First-principles data

1. clinocervantite (SbO2), +1.5% uniaxial strain along [100]: PBEsol lowest optical phonon at the zone centre (negative if imaginary) 79.57 cm⁻¹
2. Ge3C [P3m1]: PBE+D3(BJ) lowest optical phonon at the zone centre (negative if imaginary) 49.72 cm⁻¹
3. Ge2SiC [P-6m2, hexagonal], at 1 GPa: rev-vdW-DF2 lowest optical phonon at the zone centre (negative if imaginary) -203.1 cm⁻¹
4. TaS2, two-dimensional structure, -1% biaxial strain in its plane: PET-OMat-S (machine-learned potential) lowest optical phonon at the zone centre (negative if imaginary) 230.6 cm⁻¹
5. K2Ag2SeTe [P4mm], +2% biaxial strain in the (001) plane, other dimensions held: PET-OMat-S (machine-learned potential) lowest optical phonon at the zone centre (negative if imaginary) 13.63 cm⁻¹
6. RuNbN2 [P4/mmm, tetragonal], at 6 GPa: PBE lowest optical phonon at the zone centre (negative if imaginary) -250.1 cm⁻¹
7. Na6CS [P-6m2, hexagonal]: MACE-MPA-0 (machine-learned potential) lowest optical phonon at the zone centre (negative if imaginary) 54.32 cm⁻¹
8. RuCo2NiSi8 [Pmmm, orthorhombic]: PBEsol lowest optical phonon at the zone centre (negative if imaginary) 109.2 cm⁻¹
9. ordered Sn0.125Si0.875C [Pm, monoclinic]: PET-MAD-S 1.6 (machine-learned potential) lowest optical phonon at the zone centre (negative if imaginary) 125.3 cm⁻¹
10. NiPd [C2/m, monoclinic]: PET-OMat-S (machine-learned potential) lowest optical phonon at the zone centre (negative if imaginary) 96.54 cm⁻¹
11. ordered Cd0.25Zn0.25Hg0.5Te [P-42m, tetragonal], +2% uniaxial strain along [001]: Stillinger-Weber (force field) lowest optical phonon at the zone centre (negative if imaginary) 55.85 cm⁻¹
12. ordered Mg0.5Zn0.5O [R3m, rhombohedral], -2.25% biaxial strain in the (10-10) plane, other dimensions held: PET-OMAD-S (machine-learned potential) lowest optical phonon at the zone centre (negative if imaginary) 107.5 cm⁻¹
13. WSeTe, two-dimensional structure: PBEsol lowest optical phonon at the zone centre (negative if imaginary) 140.2 cm⁻¹
14. Sr3Ru2S7 [C2/m]: PET-OMat-S (machine-learned potential) lowest optical phonon at the zone centre (negative if imaginary) -104.1 cm⁻¹
15. AuInSn3 [Cc, monoclinic]: PET-OMat-S (machine-learned potential) lowest optical phonon at the zone centre (negative if imaginary) 29.75 cm⁻¹
16. AgRu3 [Pm-3m, cubic]: r2SCAN (remark: doubtful) lowest optical phonon at the zone centre (negative if imaginary) 85.29 cm⁻¹